Calculated properties

ωB97X-D3(BJ) run on gaseous Ru(vtms)(CO)4⁺, doublet, cation of: tetracarbonyl(vinyltrimethylsilane)ruthenium finished: minimum Hirshfeld spin population of an individual coordinated CO = 0.06, highest integrated spin density on one carbonyl ligand (Hirshfeld partitioning) = 0.08